diamond cubic silicon, substitutional nitrogen atom, charge 0, spin 1/2, about C3v symmetry, nucleus: Si with 3 Si at 2.32 Å, with the most spin by DD-PBE0 on HSE06 geometries => net spin on the atom (in its Voronoi cell) 0.501 electrons